DFT results

When a sheet of SnPt3S2Se6 is calculated with r2SCAN, the energy of mixing from Pt2SSe3 and Sn2SSe3 as such sheets is -4.443 meV/atom.